With HSE06 hybrid DFT, we obtain for Os at the Al position ($\mathrm{Os_{Al}}$) in alpha-alumina in No. 167 (charge +3, spin 1, about C1 symmetry, nucleus: O with 1 Os at 1.90 Å and 3 Al at 1.91 to 2.10 Å, 1.9 Å from the atom with the most spin) a smallest-magnitude principal value of the ¹⁷O hyperfine tensor of 9.41 MHz, an oxygen-17 hyperfine interaction tensor eigenvalue with the middle absolute value of -10.4 MHz, a ¹⁷O A-tensor eigenvalue of largest magnitude of -20.6 MHz and a core contribution to the ¹⁷O Fermi contact term of 12.5 MHz.